First-principles data

DD-RSH-CAM run on cubic krypton (space group Im-3m) finished: calculated band gap = 12.57 eV [measured: Kr (solid, Fm-3m): band gap 11.7 eV]
r²SCAN+rVV10 run on W5Se8Te2 (space group P3m1) finished: cell volume per atom = 21.9 Å³ per atom
GGA-PBEsol run on rhombohedral Al5Ga3N4As4 (space group R3m) finished: electronic DOS in a window of about ±0.4 eV centered on the Fermi energy = 0.139 states/eV per atom
r²SCAN run on orthorhombic Sc6IrCo5 (space group Cmmm) (remark: doubtful) finished: cell volume per atom = 15.7 Å³ per atom
GGA-PBEsol run on tetragonal W2NbGe2 (space group P4/mbm) finished: cell volume per atom = 15.6 Å³ per atom
MACE-MPA-0 (machine-learned potential) run on monoclinic Cs2Ge2Se5 (space group P2_1/c) finished: bulk elastic modulus = 9 GPa
rev-vdW-DF2 run on monoclinic InGeS3 (space group C2/m), at 0.5 GPa (remark: doubtful) finished: direction-averaged hole mass mh (harmonic mean) = 0.667 m0
r²SCAN run on Ba2Au4InSi3 (space group P-4m2) finished: formation energy from the elements = -0.50 eV per atom
TASK run on monoclinic CHN5O3 (space group Cc) (remark: doubtful) finished: direction-averaged hole mass mh (harmonic mean) = 4.533 m0
PET-OMat-S (machine-learned potential) run on triclinic Li2InAlSSe3 (space group P1) finished: cell volume per atom = 24.4 Å³ per atom
LDA run on C6H14N8NiO2 (space group P21/c), at 8 GPa finished: calculated smallest direct gap = 1.099 eV
PET-OMat-S (machine-learned potential) run on monoclinic La2MnIr2 (space group C2/m) finished: cell volume per atom = 22.2 Å³ per atom